Computed values

We ran one-shot HSE06 on r2SCAN+rVV10 orbitals and geometries on an isolated slab with 6 metal-atom layers built from bulk P21/c HfO2 in the (001) orientation (3 H2O(ads) per side per cell, cell area 26 Å²) (remark: not checked against measurements; some molecules are loosely bound and turn easily; sensitive to the arrangement of H; the k-mesh can miss a band edge) and found that its ionisation energy I (mean of top and bottom faces) is 7.82 eV, its EA (average of both surfaces) is 1.94 eV and its calculated E_g (counting any surface states) is 5.89 eV.